[r²SCAN] CdPb4S3Se2 (space group R3m) (remark: doubtful): mean electron effective mass = 0.18 electron masses
[GGA-PBEsol] Sr6TeS4Se (space group C2/m), at 0.5 GPa (remark: doubtful): mean electron effective mass = 0.39 electron masses
[LDA] LiH2I (space group P21/m): mean electron effective mass = 0.51 electron masses
[TASK] C38H22 (space group P21/c), at 1 GPa (remark: doubtful): mean electron effective mass = 3.28 electron masses
[r²SCAN] Al5B2P2As5 (space group R3m): mean electron effective mass = 0.26 electron masses
[LDA] CdSr2H6 (space group P-3m1), at the lattice parameters of Sr2MgH6: mean electron effective mass = 0.33 electron masses
[GGA-PBEsol] SrCa3S4 (space group Cmmm) (remark: doubtful): mean electron effective mass = 0.40 electron masses
[GLLB-SC] CdPb2S2Se (space group Imm2), shear strain of +0.75% between the [001] and [100] directions: mean electron effective mass = 0.20 electron masses
[rSCAN] Al2Ga2As3Sb (space group P3m1): mean electron effective mass = 0.09 electron masses
[GGA-PBEsol] MnCaBaO4 (space group I4mm), [001] axis strained uniaxially by +1% (remark: doubtful): mean electron effective mass = 0.40 electron masses
[r²SCAN+rVV10] V2OH2F2 (space group C2/c), shear strain of +1.2% between the [010] and [001] directions (remark: doubtful): mean electron effective mass = 4.44 electron masses
[mBJ] Tl2TeO2F4 (space group I4/m): mean electron effective mass = 1.45 electron masses
[HISS] C20H16 (space group P-1), at 1.5 GPa (remark: doubtful): mean electron effective mass = 3.27 electron masses
[GGA-PBEsol] NbTa3O10 (space group Cm) (remark: doubtful): mean electron effective mass = 0.42 electron masses
[HSE] Zn5Hg2S7 (space group I-4m2), -3% biaxial strain parallel to (001), zero out-of-plane strain: mean electron effective mass = 0.22 electron masses
[GGA-PBEsol] spinel CdY2S4 (space group Fd-3m): mean electron effective mass = 0.22 electron masses
[GGA-PBEsol] Sr2SiCN4 (space group C2/m), ε_biax = -0.8% in the (001) plane: mean electron effective mass = 0.56 electron masses
[r²SCAN] Sn2MgS2Se (space group I4mm) (remark: doubtful): mean electron effective mass = 0.15 electron masses
[mBJ] TaScSr2O6 (space group P4/mmm), at the lattice parameters of Ba2ScTaO6: mean electron effective mass = 0.59 electron masses
[MS2] MoWO6 (space group R3m): mean electron effective mass = 0.86 electron masses
[rVV10] C2H6Zn (space group P21/c), at 0.5 GPa: mean electron effective mass = 0.66 electron masses
[r²SCAN+D3(BJ)] Sb4TeSe3Cl4 (space group P3m1), ε_biax = -2.4% in the (0001) plane: mean electron effective mass = 0.24 electron masses
[TM] C10H18 (space group P2_1/c): mean electron effective mass = 1.78 electron masses
[rVV10] fcc argon, +1.6% biaxial strain parallel to (111), zero out-of-plane strain: mean electron effective mass = 0.54 electron masses [observed: unstrained Ar (solid, Fm-3m): electron mass 0.45 m_e (from Wannier series of methyl iodide impurity, impurity absorption spectra)]